DFT results

formula & space group & case & functional & vacuum work function [eV] \\
\hline
(110)-oriented D022-Ga$_3$Ti surface & - & - & r2SCAN meta-GGA & 4.2 \\
TaMo3 & P4/mmm & (212) surface & r2SCAN meta-GGA & 4.0 \\
Mg3Hf2TiPt6 & I4/mmm & (116) surface & r2SCAN meta-GGA & 4.2 \\
(104)-oriented Zn$_4$Rb$_3$As$_4$Br surface & #123 & - & DFT (PBEsol) & 3.9 \\
BiAlSe2 & R-3m & (01-12) surface & r2SCAN meta-GGA & 4.7 \\
(211)-oriented intermetallic FePtAl$_2$ surface & #123 & - & r2SCAN meta-GGA & 4.6 \\
Zr$_2$S (zirconium sulfide) & #194 & (10$\bar{1}$1) surface & r2SCAN meta-GGA & 3.9 \\
Ba$_2$AgO$_4$ (barium silver oxide) & #139 & (001) surface & r2SCAN meta-GGA & 3.5 \\
(201)-oriented L10 NiFe surface & - & - & r2SCAN meta-GGA & 4.5 \\
(100)-oriented arsenopyrite-type FeAsSe surface & - & non-spin-polarized & r2SCAN meta-GGA & 5.0 \\
(213)-oriented lutetium nickel borocarbide surface & #139 & non-spin-polarized & r2SCAN meta-GGA & 3.9 \\
(112)-oriented intermetallic Mg$_5$Hg$_2$Ga surface & #140 & - & r2SCAN meta-GGA & 3.8 \\